rev-vdW-DF2 run on loss of one H atom from adsorbed CCHCH2O to the Pt(111) surface, leaving CCHCHO* and H* (remark: not checked against measurements) finished: reaction energy relative to isolated adsorbed species, without coadsorbate interactions = -0.59 eV